Simulation summary

ScSbSe2Te (space group R3m) was studied in DFT-HSE06, where its calculated band gap equals 0.76 eV.
Within DFT-PBEsol, Mg3S2Se (space group I4/mmm) (remark: without LO-TO splitting) is found to have a top optical phonon of 277 cm⁻¹.
Within PBEsol+U, Sn2InCuP4 (space group I-4) is found to have a calculated band gap of 0.41 eV.
Zr2NbN3 (space group P-6m2) was studied in DFT (LDA) (remark: doubtful: it includes the strain energy of another functional's geometry), where its energy of formation equals -1.69 eV per atom.
Sn2PtPd (space group Pmn21) (same cell size and shape as PdNiSn2) was studied in SCAN, where its density of states within about 0.2 eV of the Fermi level equals 0.215 states/eV per atom.
Within SevenNet-0 (machine-learned potential), ordered PtGe0.125Si0.875 (space group Pm) is found to have an energy of formation of -0.66 eV per atom.
Within DFT-PBEsol, Hg2BrI (space group I4mm) is found to have a mean electron mass of 0.23 electron masses.
Within DFT-r2SCAN, Ba2SrTi3O9 (space group Cmmm) (+2.4% uniaxial strain along [100]) is found to have a calculated band gap of 2.09 eV.